Crystal	Symmetry	Functional	Hole effective mass mh* harmonically averaged over directions [m₀]	G_VRH [GPa]	E_Hill [GPa]	C11 [GPa]	C12 [GPa]
ISbSe	P6₃mc	rev-vdW-DF2	0.818	11.71	29.77	51.89	20.79